Simulation summary

La$_{2}$Al$_{2}$I in P6$_{3}$/mmc, No. 194, neutral La$_\text{Al}$, periodic cell with 30 atoms by PBEsol → near-Fermi-level density of states (DOS, window half-width ≈ 0.4 eV) 0.545 states/eV per atom
TiAu$_{2}$ in I4/mmm, No. 139, at a (001) biaxial strain of -0.8% by PBE → near-Fermi-level density of states (DOS, window half-width ≈ 0.4 eV) 0.625 states/eV per atom, near-E$_{F}$ spin polarization 23.96 %, largest single-site spin moment (m$_{max}$) 0.260 μB
MgAl$_{2}$ in Cmcm, No. 63, neutral V$_\text{Al}$ (next to 8 Al and 4 Mg), periodic cell with 36 atoms by r²SCAN → near-Fermi-level density of states (DOS, window half-width ≈ 0.4 eV) 0.418 states/eV per atom
W$_{3}$Mo$_{5}$N$_{8}$ in P$\bar{6}$m2, No. 187, S$_\text{N}$ (site 4 of 4), x_S = 12.5% by PBEsol → near-Fermi-level density of states (DOS, window half-width ≈ 0.4 eV) 0.479 states/eV per atom
Fe$_{5}$Ni$_{3}$ in C222, No. 21, Zn$_\text{Fe}$ (site 3 of 4), biaxially strained by +2% in the (001) plane ({110} in cubic notation), 5% replaced by zinc by PBEsol → near-Fermi-level density of states (DOS, window half-width ≈ 0.4 eV) 1.034 states/eV per atom, near-E$_{F}$ spin polarization -41.94 %, total spin moment m$_{s}$ of the cell 55.85 μB, largest single-site spin moment (m$_{max}$) 2.595 μB
BaGe$_{5}$ in Imma, No. 74 by vdW-DF-cx → near-Fermi-level density of states (DOS, window half-width ≈ 0.4 eV) 0.281 states/eV per atom
rocksalt SnAs in Fm$\bar{3}$m, No. 225, Sb$_\text{As}$, x_Sb = 12.5% by PBE (remark: doubtful) → near-Fermi-level density of states (DOS, window half-width ≈ 0.4 eV) 0.437 states/eV per atom
LaAl$_{2}$Ge$_{2}$ in P$\bar{3}$m1, No. 164, neutral Ge$_\text{i}$, 45-atom supercell at -1.5% (0001) epitaxial strain by PBE+D3 → near-Fermi-level density of states (DOS, window half-width ≈ 0.4 eV) 0.356 states/eV per atom
cubic PdS$_{2}$ by PBE → near-Fermi-level density of states (DOS, window half-width ≈ 0.4 eV) 0.571 states/eV per atom
Si$_{2}$CGe in P$\bar{4}$m2, No. 115, neutral V$_\text{C}$, biaxially strained by -1% in the (001) plane (ordered-cell indices), supercell of 32 atoms by PBEsol → near-Fermi-level density of states (DOS, window half-width ≈ 0.4 eV) 0.298 states/eV per atom
HfZr$_{4}$Ti$_{2}$N$_{7}$ in Cm, No. 8 by PBEsol → near-Fermi-level density of states (DOS, window half-width ≈ 0.4 eV) 0.357 states/eV per atom
ZrTa$_{5}$C$_{6}$ in P$\bar{3}$m1, No. 164 by rev-vdW-DF2 → near-Fermi-level density of states (DOS, window half-width ≈ 0.4 eV) 0.298 states/eV per atom
A15 Ti$_{3}$Au by LDA → near-Fermi-level density of states (DOS, window half-width ≈ 0.4 eV) 1.153 states/eV per atom
TiCrC$_{2}$ in R$\bar{3}$m, No. 166 by LDA → near-Fermi-level density of states (DOS, window half-width ≈ 0.4 eV) 0.558 states/eV per atom
MnInAl in Fmmm, No. 69 by r²SCAN → near-Fermi-level density of states (DOS, window half-width ≈ 0.4 eV) 0.515 states/eV per atom, near-E$_{F}$ spin polarization -26.80 %, largest single-site spin moment (m$_{max}$) 2.659 μB
ScNbS2Se2 in P3m1 by rev-vdW-DF2 (remark: doubtful) → near-Fermi-level density of states (DOS, window half-width ≈ 0.4 eV) 0.739 states/eV per atom
Hf5ZrCN5 in P1 by PBE → near-Fermi-level density of states (DOS, window half-width ≈ 0.4 eV) 0.287 states/eV per atom
Mg$_{3}$Ni$_{3}$As$_{4}$ in R3m, No. 160 by PBEsol → near-Fermi-level density of states (DOS, window half-width ≈ 0.4 eV) 0.435 states/eV per atom
ZrCo$_{6}$Si$_{4}$Ge$_{2}$ in P3m1, No. 156 by r²SCAN+rVV10 (remark: doubtful: the average over energy may be far from the value at the Fermi level itself, and can even change the other way) → near-Fermi-level density of states (DOS, window half-width ≈ 0.4 eV) 0.527 states/eV per atom
SnGeSe4 in P-3m1, neutral Se-on-Ge antisite, 24-atom cell by r²SCAN+D3(BJ) (remark: doubtful: the average over energy may be far from the value at the Fermi level itself, and can even change the other way) → near-Fermi-level density of states (DOS, window half-width ≈ 0.4 eV) 0.086 states/eV per atom
TaNbN$_{2}$ in P$\bar{6}$m2, No. 187, W$_\text{Ta}$, 1-in-8 replacement by PBE → near-Fermi-level density of states (DOS, window half-width ≈ 0.4 eV) 0.085 states/eV per atom
PbGe$_{7}$ in P3m1, No. 156, neutral V$_\text{Pb}$, periodic cell with 32 atoms by LAK → near-Fermi-level density of states (DOS, window half-width ≈ 0.4 eV) 0.234 states/eV per atom
Rh$_{3}$Pb$_{2}$Se$_{2}$ in R$\bar{3}$m, No. 166 by PBEsol → near-Fermi-level density of states (DOS, window half-width ≈ 0.4 eV) 0.494 states/eV per atom
AgAl$_{3}$ in P4/mmm, No. 123, at a (001) biaxial strain of -1% by LAK → near-Fermi-level density of states (DOS, window half-width ≈ 0.4 eV) 0.319 states/eV per atom